DFT results

orthorhombic HfO<sub>2</sub> (hafnium oxide) in Pca2<sub>1</sub>, No. 29, -2% equibiaxial strain in (001) | DFT (PBE) | hole conductivity effective mass (directional harmonic mean) 2.086 mₑ | strain energy 13.72 meV/atom | mean in-plane normal stress in the tension-positive convention -9.761 GPa
delafossite copper indium oxide | r2SCAN meta-GGA (remark: doubtful) | hole conductivity effective mass (directional harmonic mean) 3.304 mₑ